Computed values

Al segregant at the Σ3 (112)[1-10] STGB in bcc Mo, one solute atom per 0.73 nm² by RPBE (remark: the same calculation in r2SCAN missed its lab check) -> segregation energy from a substitutional site in bulk Mo (negative if bound) (most stable site) -0.02 eV